[HSE06] Cs₂I₄Te(101) in I4/mmm, No. 139, t_film = 6.4 Å: EA = 2.92 eV
[LDA] magnesium mercury oxide (MgHgO₂) in C2/c, No. 15, (001) slab, t_film = 10.7 Å: EA = 3.96 eV
[PBEsol] Bi₂O₂Sr₂Te₃(010) in C2/m, No. 12, t_film = 8.5 Å: EA = 3.39 eV
[HISS] HMgN(110) in Ama2, No. 40, t_film = 5.3 Å: EA = 2.05 eV
[r2SCAN] FrAlPo2 in C2/c, (001) surface, 12.3 Å film: EA = 2.76 eV
[r2SCAN+rVV10] half-Heusler GeNiTi(110) in F4̄3m, No. 216, t_film = 7.9 Å: EA = 4.12 eV
[WC] tantalum vanadium oxide (TaVO₅) in P4/n, No. 85, (100) slab, t_film = 13.6 Å: EA = 5.66 eV
[PBEsol] Hg₂MgSeTe₂(010) in Cm, No. 8, t_film = 4.5 Å: EA = 3.70 eV
[PBEsol] magnesium ruthenium hydride (Mg₂RuH₆) in Fm3̄m, No. 225, (111) slab, t_film = 15.2 Å: EA = 2.36 eV
[HISS] OSrTeZn(100) in Cmc2₁, No. 36, t_film = 4.2 Å: EA = 2.28 eV
[AM05] lanthanum lutetium oxide(112̄0) in P3m1, No. 156, t_film = 7.5 Å: EA = 0.68 eV
[PBEsol] Al₂Ge₂O₇(001) in C2/c, No. 15, t_film = 13.7 Å: EA = 4.68 eV
[HSE06] HO₂Tb(010) in P2₁/m, No. 11, t_film = 3.6 Å: EA = 1.18 eV
[HSE06] orthorhombic LuFeO3 in Pnma, (100) surface, 11.0 Å film: EA = 3.67 eV
[r2SCAN] francium tin arsenide (FrSnAs) in P6₃mc, No. 186, (101̄0) slab, t_film = 7.3 Å: EA = 2.33 eV
[PBEsol] thallium copper zirconium sulfide (Tl₂Cu₂ZrS₄) in C2/m, No. 12, (010) slab, t_film = 3.7 Å: EA = 4.31 eV